crystal  symmetry  theory  shear modulus μ [GPa]  tensile modulus [GPa]
rhombohedral ordered ZnSe$_{0.8}$S$_{0.2}$  No. 160  r²SCAN  31  81
tetragonal TaAu  No. 123  r²SCAN  83  221
V-phase Sc$_{2}$AlSi$_{2}$  -  r²SCAN  80  193
cubic ScIr$_{3}$B  No. 221  r²SCAN  131  337